Calculated properties

Crystal; Case; Theory; Remark; Result
amorphous SiO2 with 4.1 OH per nm²; "reaction O-H* + Ru(tmm)(CO)3 → O-Ru(CO)3(tmm·H)* (Ru(tmm)(CO)3 = tricarbonyl(trimethylenemethane)ruthenium) at a full inhibitor layer of octylphosphonic acid (bound by OctPO3H2 + OH* → PC8H18O3* + H2O; 4.1 per nm²), less one molecule per cell,, 1.45 nm² cell"; ωB97M-V//r2SCAN+rVV10; "not checked against measurements; one patch of a glass that a learned potential made; the reference layer relaxed to a lower form; the slab has a lower form"; adsorbed-product state energy with respect to the isolated reactants 0.65 eV
clean (0001) surface of ruthenium; "reaction C3H8ClSi* → CH2* + C2H6ClSi* at a full inhibitor layer of chlorotrimethylsilane (bound by SiMe3Cl → SiC3H8Cl* + ½ H2; 2.5 per nm²), simulation cell cross-section 1.57 nm²"; r2SCAN+rVV10; some of the layer's molecules broke further as it was packed; "Si–C separation at the saddle point for the bond that breaks 1.91 Å; lower bound on the imaginary frequency of the transition state 92 cm⁻¹; ZPE correction to E_a -0.02 eV"
clean (110) surface of tungsten; "tris(methylcyclopentadienyl)yttrium adsorbed on a full inhibitor layer of (dimethylamino)trimethylsilane (bound by SiMe3(NMe2) → SiC5H14N* + ½ H2; 2.0 per nm²), simulation cell cross-section 1.48 nm²"; transition-state theory on optB88-vdW//r2SCAN+rVV10; "not checked against measurements; with estimated vibrations"; "Arrhenius parameter E_a of molecular desorption at 250 °C 1.17 eV; lg(k_des/s⁻¹), molecular desorption, T = 150 °C 5.9; lg(k_des/s⁻¹), molecular desorption, T = 250 °C 8.6; lg(k_des/s⁻¹), molecular desorption, T = 350 °C 10.4"
clean (111) surface of copper; "reaction Ru(chd)(CO)3 → Ru(CO)3* + chd* (Ru(chd)(CO)3 = tricarbonyl(1,3-cyclohexadiene)ruthenium) at a full inhibitor layer of aniline (bound by aniline → C6H6N* + ½ H2; 5.4 per nm²), 1.48 nm² supercell, gas pressure 10 Pa"; transition-state theory on rev-vdW-DF2//r2SCAN+rVV10; "not checked against measurements; a surface atom is drawn up, over an unknown barrier; from a constrained structure, not a true saddle; with estimated vibrations"; "E_a(from adsorbed state, 250 °C) in the Arrhenius rate law 3.19 eV; decadic logarithm of the rate coefficient in s⁻¹ for reaction out of the adsorbed state at 250 °C -16.7; log10 of the reactive sticking coefficient at 250 °C -32.0"
amorphous HfO2 surface with an OH density of 6.7 nm⁻²; "reaction [C6H6N]* + InMe3 → Me* + [C6H6N]InMe2 (InMe3 = trimethylindium) at a full inhibitor layer of aniline (bound by aniline + OH* → C6H6N* + H2O; 4.2 per nm²), simulation cell cross-section 1.19 nm²"; rev-vdW-DF2//r2SCAN+rVV10; "not checked against measurements; one patch of a glass that a learned potential made"; "transition-state energy referenced to the reactants at infinite separation 1.23 eV; activation energy from the adsorbed state 1.76 eV; adsorbed-product state energy with respect to the isolated reactants -0.05 eV; reaction energy including product desorption, relative to the separated reactants 0.79 eV"
non-crystalline Si3N4 with 4.3 surface NH2 and 4.3 surface NH per square nanometer; "reaction N-H* + Ru(EtCp)2 → N-Ru(EtCp)* + EtCpH (Ru(EtCp)2 = bis(ethylcyclopentadienyl)ruthenium) at a full inhibitor layer of phenol (bound by phenol → C6H5O* + H*; 1.7 per nm²), less one molecule per cell,, 1.16 nm² supercell, gas pressure 10 Pa"; transition-state theory on r2SCAN+rVV10; "not checked against measurements; an unconfirmed saddle; its edge-sharing tetrahedra may be unusually reactive; one patch of a glass that a learned potential made; the slab has a lower form; with estimated vibrations"; "log10(r_net / s⁻¹) per site at 150 °C, competing reactions neglected -21.3; log10(r_net / s⁻¹) per site at 250 °C, competing reactions neglected -16.4; log10(r_net / s⁻¹) per site at 350 °C, competing reactions neglected -13.2"
O-precovered Mo(110) (θ = 0.5 ML, threefold hollows, 2×1 structure); "reaction Ru(tmm)(CO)3 → RuC6H6O2* + CO* (Ru(tmm)(CO)3 = tricarbonyl(trimethylenemethane)ruthenium) at a full inhibitor layer of butanethiol (bound by BuSH → C4H9S* + ½ H2; 5.0 per nm²), less one molecule per cell,, 1.82 nm² supercell, gas pressure 10 Pa"; transition-state theory on optB88-vdW//r2SCAN+rVV10; "not checked against measurements; a higher saddle may lie on the way; an unconfirmed saddle; the reference layer relaxed to a lower form; with estimated vibrations"; "E_a(from adsorbed state, 250 °C) in the Arrhenius rate law 2.25 eV; decadic logarithm of the rate coefficient in s⁻¹ for reaction out of the adsorbed state at 250 °C -9.2; log10(k_−1/s⁻¹) for the reverse step at 250 °C 3.5; log10 of the forward rate per site in s⁻¹ at 250 °C, ignoring the reverse reaction -17.7"
model native oxide of Mo: a-MoO3, 4.1 OH nm⁻²; "tricarbonyl(trimethylenemethane)ruthenium adsorbed on a full inhibitor layer of butylphosphonic acid (bound by BuPO3H2 + OH* → PC4H10O3* + H2O; 3.4 per nm²), less one molecule per cell,, simulation cell cross-section 1.46 nm²"; transition-state theory on r2SCAN+rVV10; "not checked against measurements; a structure isn't fully relaxed; one patch of a glass that a learned potential made; the reference layer relaxed to a lower form; with estimated vibrations"; "Arrhenius parameter E_a of molecular desorption at 250 °C 0.50 eV; log10 of the pre-exponential for desorption of the adsorbed molecule without reaction, in s⁻¹, at 250 °C 17.6; lg(k_des/s⁻¹), molecular desorption, T = 150 °C 11.6; lg(k_des/s⁻¹), molecular desorption, T = 250 °C 12.7"
clean TiN (100) facet; "reaction Ru(tmm)(CO)3 → Ru(tmm)(CO)2* + CO* (Ru(tmm)(CO)3 = tricarbonyl(trimethylenemethane)ruthenium) at a full inhibitor layer of butanoic acid (bound by nPrCOOH → C4H7O2* + ½ H2; 5.6 per nm²), less one molecule per cell,, 1.78 nm² supercell, gas pressure 10 Pa"; transition-state theory on rev-vdW-DF2//r2SCAN+rVV10; "not checked against measurements; a higher saddle may lie on the way; from a constrained structure, not a true saddle; its electronic state is in doubt; with estimated vibrations"; "E_a(from adsorbed state, 250 °C) in the Arrhenius rate law 2.76 eV; decadic logarithm of the rate coefficient in s⁻¹ for reaction out of the adsorbed state at 250 °C -15.3; log10(k_−1/s⁻¹) for the reverse step at 250 °C -6.1"
bare WC(0001), ending in W; "tetrakis(dimethylamido)hafnium adsorbed on a full inhibitor layer of (dimethylamino)trimethylsilane (bound by SiMe3(NMe2) → SiC4H12N* + CH3*; 1.1 per nm²), 0.88 nm² cell, gas at 10 Pa"; transition-state theory on rev-vdW-DF2//r2SCAN+rVV10; "not checked against measurements; with estimated vibrations"; log10 of the equilibrium fractional coverage of the molecular (non-dissociated) precursor state at 250 °C, ignoring its reactions -7.6
wurtzite-structure (B4) CoO(0001) with 5.7 bridging OH per nm², standing in for the native oxide of cobalt; "reaction Ru(tmm)(CO)3 → C7H5O3Ru* + H* (by C-H scission, and then H2O leaves to the gas; Ru(tmm)(CO)3 = tricarbonyl(trimethylenemethane)ruthenium) at a full inhibitor layer of aniline (bound by aniline + OH* → C6H6N* + H2O; 3.6 per nm²), less one molecule per cell,, 1.40 nm² supercell, gas pressure 10 Pa"; transition-state theory on r2SCAN+rVV10; "not checked against measurements; an unconfirmed saddle; with estimated vibrations"; "E_a(from adsorbed state, 250 °C) in the Arrhenius rate law 0.99 eV; log10 of the forward prefactor in s⁻¹ at 250 °C, with the adsorbed state as the initial state 11.9; decadic logarithm of the rate coefficient in s⁻¹ for reaction out of the adsorbed state at 250 °C 2.3; log10 of the reactive sticking coefficient at 250 °C -11.2"
fluorine-functionalized amorphous Al2O3 at a coverage of 7.2 F/nm²; reaction Mo(PhEt)2 → Mo(PhEt)* + PhEt (Mo(PhEt)2 = bis(ethylbenzene)molybdenum), 2.22 nm² supercell, gas pressure 10 Pa; transition-state theory on HSE06-D3(BJ)//r2SCAN+rVV10; "r2SCAN+rVV10 missed its lab check on sticking probabilities; a higher saddle may lie on the way; a lower path may exist; its electronic state is in doubt; one patch of a glass that a learned potential made; the saddle covers only part of the step; the slab has a lower form"; "E_a(from adsorbed state, 250 °C) in the Arrhenius rate law 2.55 eV; decadic logarithm of the rate coefficient in s⁻¹ for reaction out of the adsorbed state at 250 °C -10.9; log10(k_−1/s⁻¹) for the reverse step at 250 °C 10.9"